First-principles data

crystal	space group	case	theory	density of states within about 0.4 eV of the Fermi energy [states/eV per atom]
CaPt₃B	P-6m2	neutral Nᵢ, 30-atom supercell	mBEEF	0.293